First-principles data

| Formula | Symmetry | Case | Functional | Remark | Result |
|---|---|---|---|---|---|
| clean α-Al2O3(0001) surface | - | ordered monolayer of the phosphonic acid C6H7O3P (R-PO(OH)2 → RPO3H* + H*, R = phenyl, H* on a surface anion), 3.41 molecules per nm², 2 per cell | r2SCAN+rVV10 on rev-vdW-DF2 geometries | this kind of calculation missed its lab check; such changes were mostly too negative; protons moved, so the layer isn't quite the equation's product; includes a rearrangement of the surface | work function shift relative to the uncoated surface, from the vacuum potential step in the absence of band bending -0.62 eV |
| rutile tin dioxide | - | Ru_{i} | DD-RSH-CAM | a lower state may be missing; this method missed its lab check on levels | ZPL position for electron capture by a center of charge +4 2.53 eV; lattice relaxation energy for electron capture by the +4 charge state 0.86 eV; mean phonon energy E_ph for capture of an electron by the +4 charge state 70 meV; lower limit on the Huang–Rhys factor for electron capture by a center of charge +4 12.4; classical electron capture barrier for charge state +4 0.81 eV; PL band maximum ħω_max for radiative capture of a CBM electron in charge state +4 1.67 eV |
| silicon carbide | #186 | 4H polytype, in biaxial tension in (10-10), equal strains in the plane, free along its normal | r²SCAN | not checked against measurements; approximate; only a few wavevectors were tested | σ_true at first loss of stability (elastic instability) 46.4 GPa; equibiaxial engineering strain at the onset of instability 15.8 % |
| w-GaN:Sc with Sc at 50% of cation sites | - | stress-free, one quasi-random Ga24Sc24N48 cell | LDA | not checked against measurements | thickness coupling coefficient kt² 31.8 % |
| TaRuB | Pmma | r2SCAN structure, axes b < c < a | r²SCAN | - | resistivity–mean free path product for transport along a, constant-λ approximation 19.9 ×10⁻¹⁶ Ω m²; ρλ along the b axis at constant λ 6.41 ×10⁻¹⁶ Ω m²; ρ₀λ product along c (constant mean free path approximation) 68.6 ×10⁻¹⁶ Ω m²; resistivity-mean free path product ρλ in the constant-λ approximation (from the orientationally averaged conductivity) 13.6 ×10⁻¹⁶ Ω m² |
| zinc-blende aluminum arsenide | #216 | O_{As}, in its lowest form at each charge | HSE06 | not checked against measurements | relaxation volume at charge +1, Fermi level at the top of the valence band -19.8 Å³; relaxation volume for q = +1, E_F at the CBM -23.2 Å³; sensitivity of the defect formation energy to biaxial tensile strain in the (001) plane, charge state +1, electron chemical potential at the VBM 98 meV/%; lowest slope of formation energy vs. tensile strain among defect orientations, uniaxial stress along [110], charge +1, Fermi level at the valence band maximum 4 meV/%; formation energy change per unit tensile strain under [110] uniaxial stress, highest value over orientations, q = +1, E_F at the valence band maximum 92 meV/% |
| the aqueous cleavage of the Si-O bond of Si(OH)3-OB(OH)2 (a cluster model of borosilicate glass) by water (helped by H3PO4) | - | 3 further explicit waters, etchant at 1 mol/L, associative path | r2SCAN-D4/SMD//B3LYP-D4 | this method missed its lab check; the change with temperature is unreliable | log10(k_Eyring/s⁻¹) per bond at 80 °C with 1 mol/L etchant 1.9; log10(k_Eyring/s⁻¹) per bond at 160 °C with 1 mol/L etchant 1.9 |
| perovskite-type CaHfO3 | - | (110) film at -2% biaxial strain, space group Pnma, pseudocubic axes a ≤ b | PBEsol | the same calculation in r2SCAN+rVV10 missed its lab check; r2SCAN+rVV10 missed a lab check of how strain shifts anatase's soft mode | frequency of the soft mode polarized along a 168 1/cm; soft-mode frequency along the b axis 168 1/cm; c-axis soft-mode frequency 88 1/cm; proportion of the ionic dielectric response along a arising from the soft phonon 0.10; soft-mode fraction of the ionic dielectric constant along b 0.10; soft-mode fraction of the ionic dielectric tensor component ε_ion,cc 0.13 |
| alpha-cristobalite SiO2 (101) surface carrying 4.9 × 10¹⁴ single silanols/cm² | - | band of the O-H stretch of hydrogen-bonded OH bonded to Hf and Si (one mode per cell) at the reacting site after the step O-H* + HfCl4 → O-HfCl3* + HCl, 1.6 nm² cell | r2SCAN+rVV10 | such values missed their lab check in r2SCAN+rVV10; the product may have lower forms; rough for a hydrogen-bonded group | anharmonic vibrational frequency in the Morse approximation 3326 1/cm |
| cyclo[CH(SiH2)CHCHCHCH](ads) → cyclo[CH(SiH)CHCHCHCH](ads) + H(ads) on the Ni-terminated (100) surface of δ-Ni2Si, indexed with b < a < c | - | - | RPBE//rev-vdW-DF2 | not checked against measurements | reaction energy with each species adsorbed separately 0.06 eV |
| Ru(tmm)(CO)3 adsorbed on Ru(0001) precovered with 1.9 tmm per nm² | - | 1.59 nm² cell, tmm: trimethylenemethane | RPBE//rev-vdW-DF2 | the same calculation in rev-vdW-DF2 missed its lab check on clean surfaces; an adsorbed state may be short-lived | coverage-induced change in adsorption energy from the clean surface (positive if weaker) 0.92 eV |
| amorphous In-Zn oxide (In:Zn = 2:1) | - | O atom (of those within 4 Å) whose 1s level changes most at an O vacancy holding one H (charge -1; with two electrons trapped on metals) | r2SCAN ΔSCF | not checked against measurements; a learned potential made the glass; without the cell's charged background, about 0.2 eV higher per unit of positive charge; most sites may ionize in a larger cell; some sites aren't minima in HSE06; most sites include a lasting rearrangement of the glass; most sites are probably less stable than at charge +1 | O 1s XPS binding-energy shift from the element's mean in the defect-free film (4-site average) -0.44 eV; lowest O 1s core-level shift among 4 sites, relative to the mean O 1s binding energy of the defect-free film -0.81 eV; O 1s core-level binding energy shift relative to the O average in the defect-free film (maximum over 4 sites) 0.00 eV |
| a-TiO2 with an OH site density of 4.1 sites/nm² | - | tetrakis(dimethylamido)molybdenum adsorbed, 1.46 nm² cell | r2SCAN+rVV10 | an electron probably moves on adsorption; one patch of a glass that a learned potential made | d_min(N_molecule–Ti_surface) 2.18 angstrom; d_min(Mo_molecule–O_surface) 2.15 angstrom; max. Δd/d_0 of the molecule's Mo-N bonds on adsorption 14 %; net charge of the adsorbed molecule by Bader charge analysis 0.88 e |
| gas-phase reaction [AgBr]2 → 2 AgBr | - | - | PBE0-D3(BJ) | not checked against measurements | ΔH_298K of dissociation 180.4 kJ/mol; ΔS(298 K, 1 bar) for the reaction 140 J/(mol K) |
| gaseous SnOI2⁻ | - | doublet, anion of: diiodooxotin | ωB97X-D3(BJ) | - | R_Sn–O 1.876 angstrom; center-to-ligand Sn-I separation 2.778 angstrom; iodine–tin–iodine angle 99 °; I-Sn-O bond angle 112 ° |
| F dopant at the O site of amorphous In-Ga-O with cation ratio In:Ga = 2:1 | - | at an O site originally bonded to Ga at 1.92 Å, Ga at 1.93 Å, In at 2.12 Å, In at 2.17 Å | HISS | a learned potential made the glass; not checked against measurements; one site in one model | trap depth E_c − E_t (+1/-1) -1.05 eV |
| CF2 adsorbed on the clean NiSi(010) surface, indexed in the Pnma setting with b shortest | - | coverage 0.89 per nm², intact | vdW-DF2 | the thin slab distorts; the surface is metastable, as it has a lower form; at best metastable, as a reacted form is lower in r2SCAN+rVV10; a bond of the surface opens | shortest adsorbate–surface C–Si distance 2.01 angstrom |
| interstitial O at the coincidence interface of C54 TiSi2(001) with two sheets of graphene | - | one solute atom per 0.59 nm², matched at 1:4 surface cells, rotated by 0.1°, graphene strained by -2.8% and -3.4%, with a the shortest axis and c the longest | RPBE+D4 | the same calculation in r2SCAN missed its lab check; an idealized interface, with no sites tried inside the graphene | strengthening/embrittling energy per solute atom in the Rice-Wang model (solute on the cleaved graphene face, embrittling when negative) 4.61 eV |
| TiO2 in the anatase structure with Ti-site substitution of 1 Hf per 8 f.u. | - | (101) film at 0% biaxial strain, space group P-42m, the ideal anatase cell's axes, single domain at 0 K and fixed strain | PBEsol | the same calculation in r2SCAN+rVV10 missed its lab check; r2SCAN+rVV10 missed a lab check of how strain shifts anatase's soft mode | P_ind normal to the film (E = 1 MV/cm, softer sense) 6.32 μC/cm2; stored energy density at an out-of-plane field of 1 MV/cm in the softer direction 3.03 J/cm³ |
| polar Pca2₁ Hf0.5Zr0.5O2 with cation-site Ga and anion-site F fractions of 6.25% and 3.12% respectively | - | stress-free, one quasi-random Hf15Zr15Ga2O62F2 cell, uniform polarization reversal with the polar and spacer layers swapping roles | HSE06 on r2SCAN+rVV10 geometries | another path to the same state is lower | calculated band gap (at the transition state) 6.18 eV |
| perovskite cell of 4 SrTiO3 units with 1 of its strontium atoms replaced by barium | - | (001) film at +1% biaxial strain, space group Pmm2, pseudocubic axes a ≤ b | PBEsol | the same calculation in r2SCAN+rVV10 missed its lab check; for one orientation of the dopants; the cell is polar, so this may be a frozen ferroelectric's response; its symmetry isn't settled; r2SCAN+rVV10 missed a lab check of how strain shifts anatase's soft mode; omits the quantum motion that keeps real SrTiO3 non-polar | frequency of the soft mode polarized along a 94 1/cm; soft-mode frequency along the b axis 94 1/cm; c-axis soft-mode frequency 91 1/cm; proportion of the ionic dielectric response along a arising from the soft phonon 0.10; soft-mode fraction of the ionic dielectric constant along b 0.10; soft-mode fraction of the ionic dielectric tensor component ε_ion,cc 0.54 |
| HCOOH* → COOH* + H* on Mo(110) precovered with 8.9 Cl/nm² | - | 1.12 nm² cell | harmonic transition-state theory on rev-vdW-DF2 | this method missed its lab check on clean surfaces' barriers; the layer rearranges into a higher form than its reference, and a lower one may exist | log10 of the forward rate coefficient in s⁻¹ at 200 °C -1.0; log10 of the forward rate coefficient in s⁻¹ at 300 °C 0.9; log10 of the forward rate coefficient in s⁻¹ at 400 °C 2.3; log10 k_b (s⁻¹ per site, unit coverages) at 300 °C 4.2; log10 of the probability of reaction per impinging gas molecule at 300 °C, provided the layer does not block it -12.4 |
| La/Nb co-substituted ZrO2 (monoclinic, P21/c) with cation fractions of 3.12% and 3.12%, respectively | - | stress-free, one quasi-random Zr30LaNbO64 cell | LDA | not checked against measurements | E − E_Pca2_1 -30.8 meV per formula unit |
| adsorbate-free m-HfO2(-111) | - | etch step *Hf + *OH + HCl(g) → *Hf-Cl + H2O(g) (HCl turning OH into H2O; once the site has reacted with 1 HCl), 1.31 nm² cell | RPBE//r2SCAN+rVV10 | not checked against measurements; a barrierless path may exist | intrinsic activation energy (relative to the adsorbed reactant) 0.13 eV; transition state energy with respect to the separated reactants 0.15 eV; reverse barrier from the adsorbed products 0.33 eV |